Computed values

Al2AuZr, (001)-oriented film, ca. 13 Å thick, in the ordered crystal's own setting, outermost Al sites occupied by Ga; hybrid DFT (HSE06); work function Φ 4.41 eV
triclinic ordered Ba0.5Sr1.5SnTe3 (No. 1); PET-MAD-S 1.6 (machine-learned potential); bulk elastic modulus 30 GPa
orthorhombic Ir5V3 (No. 38), Rh(Ir) defect (site 2 of 3), substitution level 1/20; HISS (remark: doubtful: the cells may be in different spin or electronic states, so their differences needn't come from the stated change); density of electronic states g(E) within roughly 0.4 eV on either side of the Fermi level 0.454 states/eV per atom
IrPt2Al3 (I4/mmm), neutral Ir-on-Pt antisite (next to 8 Al and 4 Ir), 24-atom cell; DFT (r2SCAN); mean outward displacement of first-shell atoms from the defect site -0.028 angstrom; maximum host-atom displacement 0.064 angstrom
hexagonal AlTi2 (No. 189); DFT (r2SCAN); lattice parameter a 5.044 angstrom; lattice parameter c 4.542 angstrom; density 4.073 g/cm³; mean nearest-neighbour distance 2.781 angstrom; minimum distance between any two atoms 2.746 angstrom
monoclinic ruthenium diselenide (No. 12), atomically thin sheet, thickness 1 layer; HSE06+D3; computed bandgap 1.71 eV; vs experiment: bulk RuSe2 (pyrite, Pa-3): optical gap = 1.0 eV (polycrystal)
cubic plutonium dodecaboride(001) surface (No. 225), 3.7 Å thick; DFT-PBEsol; net magnetic moment μ 0.37 μ_B/atom
monoclinic ordered Mg0.75Cd0.125Zn0.125O (No. 12); DFT (LDA) (remark: doubtful: it includes the strain energy of another functional's geometry); formation energy from the elements -2.72 eV atom⁻¹
Pd5PtCu4 (P2/m); DFT-PBEsol; density 12.11 g/cm³; mean nearest-neighbour distance 2.569 angstrom; lattice parameter a 4.656 angstrom; lattice constant b 2.693 angstrom; lattice parameter c 10.84 angstrom; lattice angle β of the conventional cell 98.19 degrees
tetragonal PdCoV2 (No. 123), Ag(Pd) defect, substitution level 1/8; SG4; density of electronic states g(E) within roughly 0.4 eV on either side of the Fermi level 1.101 states/eV per atom
tetragonal InCa5 (No. 123); r²SCAN+rVV10; density of electronic states g(E) within roughly 0.4 eV on either side of the Fermi level 0.871 states/eV per atom
rhombohedral YMg5(10-10) surface (No. 155), 6.4 Å thick; hybrid DFT (HSE06); density of electronic states g(E) within roughly 0.2 eV on either side of the Fermi level 0.648 states/eV per atom
GaSn2As (I-42d); DFT (r2SCAN); elastic-constant Debye temperature TD 252.2 K
tetragonal Zn2La3 (No. 139); PET-MAD-S 1.6 (machine-learned potential); minimum optical phonon frequency ω_min at the Γ point (imaginary modes negative) 50.65 cm-1
Y2NiZn (Fm-3m), (110) surface, 4.8 Å film; DFT-PBEsol; work function Φ 3.20 eV
triclinic InMnAgTe3 (No. 1); DFT (r2SCAN); lattice parameter a 4.540 angstrom; lattice constant b 6.445 angstrom; lattice parameter c 7.855 angstrom